Computed values

At the r²SCAN level, ScCuIn2 (Cmcm) shows an ε″ (interband, 3 eV) of 22 and an ε″ (interband, 5 eV) of 7.7.
According to r²SCAN, Cu3HfSe4 (P-43m) has a N(E_F) with SOC of 0.96 per eV per atom.
At the r2SCAN+rVV10 level, C12H18Br2 (P21/c) shows a nearest-neighbour bond length d(C–H) of 1.08 angstrom, a closest C–C contact distance of 1.50 angstrom and a nearest-neighbour bond length d(C–Br) of 1.94 angstrom.
According to r²SCAN, Sc4GeCBi (Cmcm) has an ε″ (interband, 3 eV) of 13 and an ε″ (interband, 5 eV) of 8.7.
According to r²SCAN, BaIr2Ga2 (I4/mmm) has a plasma energy of 2.58 eV, a root-mean-square Fermi velocity of 5.07 ×10⁵ m/s, a ρ_0 × λ of 42.1 ×10⁻¹⁶ Ω m², an ω_p,min of 2.36 eV, a ħω_p (max) of 2.69 eV and a ρλ along the most favorable axis of 41.4 ×10⁻¹⁶ Ω m².
According to r²SCAN, MnZn2 (I4/mmm) has an abs. cross section per particle volume (small sphere in water, 400–700 nm) of 19 μm²/μm³ and an abs. cross section per particle volume (small sphere in water, 700–1350 nm) of 5.5 μm²/μm³.
According to r²SCAN, ZrN (P63/mmc) has a (ρλ)_max (worst transport axis) of 29.7 ×10⁻¹⁶ Ω m².
According to r²SCAN, FePd4Au5 (C2/m) has a plasma energy of 5.35 eV, a root-mean-square Fermi velocity of 5.69 ×10⁵ m/s, a ρ_0 × λ of 11.3 ×10⁻¹⁶ Ω m², an ω_p,min of 4.63 eV, a ħω_p (max) of 6.27 eV and a ρλ along the most favorable axis of 7.41 ×10⁻¹⁶ Ω m².
According to r2SCAN + spin-orbit coupling, Rb2SrMnBr6 (Fm-3m) has a MAE per unit volume of -0.0095 MJ/m³ and a MCA energy of -0.021 meV per magnetic atom.
According to r²SCAN, Sc3CuGa2 (P4/mmm) has a Ga quadrupolar coupling magnitude of 17.8 MHz and a highest nuclear quadrupole resonance frequency of gallium of 8.88 MHz.
At the r2SCAN+rVV10 level, TlScI4 (C2/m) shows an atomic volume of 39.8 A^3/atom.
At the r²SCAN level, MgAg8Au2 (C2/m) shows a closest Ag–Ag contact distance of 2.89 angstrom, a nearest-neighbour bond length d(Ag–Au) of 2.89 angstrom and a nearest-neighbour bond length d(Mg–Ag) of 2.90 angstrom.